{"compound": "diamond cubic silicon", "system": "Se_Si, charge +1, spin 1/2, about Td symmetry, nucleus: Si with 4 Si at 2.35 to 2.36 Å, 3.86 Å from the atom with the most spin, mean of 12 alike", "method": "DD-PBE0 on HSE06 geometries", "remark": "the isotropic part lacks core polarization", "isotropic ²⁹Si hyperfine coupling a [MHz]": -3.41, "axial ²⁹Si hyperfine coupling b (A∥ = a + 2b) [MHz]": -0.46}
{"compound": "molybdenum disilicide", "space_group": "I4/mmm", "system": "random distribution of B on the Si sublattice, 3.2 defects per 100 lattice sites, i.e. 5% of the Si sublattice, static lattice, directionally averaged", "method": "PBEsol + Kubo-Greenwood", "remark": "not checked against measurements; over 15% unsure, as the sampled cells differ; the extrapolation to zero broadening is over 20% unsure; the cells have too few levels near the Fermi level for a sure extrapolation; may be somewhat high, as the method gives the perfect crystal a resistivity too; the host has few or slow carriers, so it may be off severalfold", "residual resistivity [μΩ cm]": 19.0, "residual resistivity per defect concentration [μΩ cm per % of sites]": 6.0}
{"compound": "amorphous In2O3", "system": "In atom (bonded to 5 O; 3.92 Å from the defect) at an O vacancy holding two H (charge +2; as one H on metal and a hydroxyl; the missing O was bonded to 4 In; nearest metals In at 2.0 Å, In at 2.1 Å, In at 2.7 Å, In at 2.8 Å and In at 3.8 Å)", "method": "HSE06 on r2SCAN geometries", "remark": "such values missed their lab check, which had only other elements; a learned potential made the glass", "quadrupole coupling C_Q of ¹¹⁵In [MHz]": -269}
{"compound": "copper", "space_group": "Fm-3m", "system": "atomic oxygen adsorbed on the (111) surface, oxygen coverage of one atom per 7.6 Å of step, on unreconstructed vicinal (332) with terraces of width 11.7 Å and close-packed B steps exposing triangular microfacets", "method": "RPBE on rescaled PBEsol geometries", "remark": "not checked against measurements", "binding energy to the step (from its best terrace site to its best step site, positive if it gathers at steps) [eV]": 0.25, "change in the step energy per length (on moving the O from the terrace to the step) [meV/Å]": -33, "log10 of the ratio of its best step site's occupancy to its best terrace site's (dilute Boltzmann estimate at 25 °C)": 4.3, "log10 of the ratio of its best step site's occupancy to its best terrace site's (dilute Boltzmann estimate at 200 °C)": 2.7, "log10 of the ratio of its best step site's occupancy to its best terrace site's (dilute Boltzmann estimate at 400 °C)": 1.9}
{"compound": "α-cristobalite SiO2(101) with 4.9 single silanols per nm², after adsorbing 4.9 HCl per nm²", "system": "removal of one surface atom as H2O(g), 1.63 nm² cell", "method": "RPBE//r2SCAN+rVV10", "remark": "not checked against measurements; an upper bound", "removal energy (at the easiest site found, with any ligands taken from the surface) [eV]": 0.67}
{"compound": "Ru(0001) with a quarter monolayer of atomic oxygen adsorbed at hcp hollows in a (2×2) arrangement", "system": "Cl atom (bonded to Ti) of intact adsorbed TiCl4, 0.99 nm⁻² coverage", "method": "PBEsol ΔSCF on r2SCAN+rVV10 geometries", "remark": "its lab check passed, but had no case like this; partly dissociated, with a bond stretched by over 18%; at best metastable, as a reacted form is lower; a bond of the surface opens", "core-level Cl 2p3/2 binding energy (from the Fermi level, calibrated to one measured line) [eV]": 197.86}
{"compound": "Mg-Si co-doped wurtzite AlN with 16.7% Mg and 16.7% Si on the cation sites", "system": "zero stress, one Al32Mg8Si8N48 special quasirandom structure (SQS)", "method": "r²SCAN", "remark": "the same calculation in r2SCAN+rVV10 missed its lab check", "optical permittivity perpendicular to c": 4.22, "optical permittivity along c": 4.40}
{"compound": "polar orthorhombic HfO2 (space group Pca2_1) with 3.12% of the cations replaced by Al and 1.56% of the anions replaced by F", "system": "zero stress, one Hf31AlO63F special quasirandom structure (SQS)", "method": "r2SCAN+rVV10", "effective coordination number of F": 2.1, "mean bond length of F [Å]": 2.116}